| Compound | Space group | Functional | Remark | ΔH_mix relative to ScInAlN₃ (P3m1) and YInAlN₃ (P3m1) [meV per atom] |
|---|---|---|---|---|
| YScIn₂Al₂N₆ | #6 | PBE0+D3(BJ) | doubtful: it includes the strain energy of another functional's geometry | 11.56 |